First-principles data

Task: estimate the PBE result for hexagonal Sn$_{2}$Cu$_{3}$Au$_{3}$ (P-6m2, No. 187) (-1% biaxial strain in the (0001) plane) (remark: doubtful).
Answer: E$_{strained}$ − E$_{unstrained}$ 0.856 meV atom⁻¹

Task: estimate the PBEsol result for tetragonal SiO$_{2}$ (I4$_{1}$/amd, No. 141) (-2.4% uniaxial strain along [100]).
Answer: E$_{strained}$ − E$_{unstrained}$ 7.149 meV atom⁻¹ and applied uniaxial stress (σ > 0 for tension) -11.12 GPa